Calculated properties

[MACE-MPA-0 (machine-learned potential)] dolomite C₂CaMgO₆ (R3̄), v_C⁰, 40-atom supercell, elemental reference states: formation energy = 9.52 eV
[r2SCAN] Ti3Cr2N5 (C2/m), (100) surface, 17.0 Å film: D(E) averaged from about 0.2 eV below to about 0.2 eV above EF = 0.297 states/eV per atom, spin polarization near EF = -42.91 %, largest local magnetic moment (spin contribution) = 2.059 Bohr magnetons
[PBEsol] marcasite-type RuTe2 (Pnnm), (100) surface, 13.4 Å film (remark: doubtful: it includes the strain energy of another functional's geometry): specific surface energy = 1.54 J m⁻²
[PBEsol] MoS₂, sheet: electron affinity (EA) = 4.12 eV
[PBE] příbramite (CuSbSe₂), (010) slab, d_slab = 10.1 Å: specific surface energy = 0.21 J m⁻²
[PBEsol] Cd2Zn3S3Te2 (R3m): formation energy = -0.51 eV/atom
[rSCAN] BaCaAl8 (Cmmm) (remark: doubtful: it includes the strain energy of another functional's geometry): formation energy = -0.26 eV/atom
[revTPSS] Al2AsSb (R3m): computed largest energy gap near the Fermi level = 0.583 eV, computed ε(lowest unoccupied) − ε(highest occupied) = 0.583 eV